First-principles data

rev-vdW-DF2 run on the reaction SiF4* → SiF3* + F* on Si-terminated tetragonal WSi2(112) precovered with 14.5 Si per nm², 1.24 nm² cell (remark: this method missed its lab check on clean surfaces' barriers; the barrier may be far too high, as the path may not begin at the reactant's lowest pose; the search may have missed a lower arrangement of the layer; DFT didn't follow the whole path) finished: energy of the transition state relative to the gas-phase reactant = 0.46 eV, energy of the transition state less that on the clean surface, both relative to the gas = -0.21 eV